First-principles data

Crystal; Case; Functional; Remark; [-101] diffusion activation energy, migration plus any defect formation [eV]; [1-21] diffusion activation energy, migration plus any defect formation [eV]; Activation energy in the easiest direction minus the bulk value [eV]; Difference between grain-boundary and bulk activation energies plus segregation energy (lowest-barrier direction) [eV]
N diffusion along the coincidence interface of Cu(111) with N-terminated TiN(111); matched at 4:3 surface cells, rotated by 30°, TiN strained by -2.4% and -2.4%; GGA-PBEsol; "the same calculation in r2SCAN missed its lab check; an idealized interface"; 1.03; 1.03; -0.05; -0.10